BH3/Pt(111) adsorption system by rev-vdW-DF2 (remark: this method missed its lab check) -> adsorption energy, with more negative values meaning stronger binding -2.38 eV
phosphorus [No. 64], A17 type, a < c < b, [001] tensile loading with all other stress components relaxed by HSE06 on r2SCAN+rVV10 geometries (remark: on a coarse k-mesh that may miss the band edges) -> band gap at the r2SCAN+rVV10 ideal strength 0.00 eV